| compound | space group | theory | remark | energy of formation [eV per atom] |
|---|---|---|---|---|
| BiAlO2S | P4mm | DFT (LDA) | - | -1.8 |
| KHCl₂ | #140 | PET-OMat-S+D3(BJ) (machine-learned potential) | - | -1.5 |
| SrCu2GeP | I4mm | SCAN | doubtful: it includes the strain energy of another functional's geometry | -0.5 |
| ordered Ge₀.₇₅Si₀.₂₅ | #156 | SCAN | doubtful: it includes the strain energy of another functional's geometry | 0.0 |
| CaSiO2S | P4mm | DFT-HSE06 | doubtful: it includes the strain energy of another functional's geometry | -2.3 |
| NbW₃Ni₂Al₆ | #160 | DFT-r2SCAN | - | -0.4 |
| MgLa₂TiO₆ | #148 | DFT-r2SCAN | - | -3.6 |
| HfZrSn₂Se₈ | #2 | vdW-DF2 | - | -0.8 |
| Pd₃Cd | #25 | DFT-HSE06 | - | -0.4 |
| ZrTiPd | #129 | r2SCAN+SOC | - | -0.5 |
| ZrNb3Al2C2 | P3m1 | optB88-vdW | - | -0.6 |
| Ca₂AuB | #160 | DFT-PBEsol | - | -0.2 |
| SrAlZn₂Ga | #44 | r2SCAN+SOC | - | -0.4 |
| Al₂In | #59 | AM05+SOC | doubtful: it includes the strain energy of another functional's geometry | 0.1 |
| AuGaTe₂ | #1 | optB88-vdW | doubtful: it includes the strain energy of another functional's geometry | -0.1 |
| Li3PSe3S | Cm | PET-MAD-S 1.6 (machine-learned potential) | - | -0.9 |